r²SCAN+rVV10 predicts that C17H12FNO3 in P2_1, no. 4 has an electric field gradient V_zz at N of -8.91 ×10²¹ V/m², an EFG asymmetry parameter η at the N site of 0.11, a N NQCC (absolute value) of 4.40 MHz, a max. NQR freq. (N) of 3.42 MHz, an electric field gradient V_zz at F of 27.1 ×10²¹ V/m² and an EFG asymmetry parameter η at the F site of 0.17.

r2SCAN gives Ir2La4Sb in Cmcm, no. 63 an electric field gradient V_zz at Sb of -7.18 ×10²¹ V/m², an EFG asymmetry parameter η at the Sb site of 0.04, a Sb NQCC (absolute value) of 94.3 MHz and a max. NQR freq. (Sb) of 28.3 MHz.

r²SCAN+U predicts that NpBr3 (neptunium tribromide) in P6_3/m, no. 176 has an electric field gradient V_zz at Br of -10.4 ×10²¹ V/m², an EFG asymmetry parameter η at the Br site of 0.51, a Br NQCC (absolute value) of 77.8 MHz and a max. NQR freq. (Br) of 40.6 MHz.

r²SCAN+rVV10 predicts that U2Li3KSe6 in C2/m, no. 12 has an electric field gradient V_zz at K of -1.40 ×10²¹ V/m², an EFG asymmetry parameter η at the K site of 0.29, a K NQCC (absolute value) of 2.05 MHz and a max. NQR freq. (K) of 1.04 MHz.